At the r2SCAN meta-GGA level, Ga2RuNi9 in P4/mmm, no. 123 shows an electron occupation of the 4p subshell per gallium atom of 2.6 and an occupied Ga 4p band center relative to the Fermi level of -4.41 eV.
At the r2SCAN meta-GGA level, Cr2Ti4Ge5 in Ibam, no. 72 shows an elastic modulus c44 of 87.5 GPa, an elastic modulus c55 of 79.6 GPa and an elastic modulus c66 of 89.5 GPa.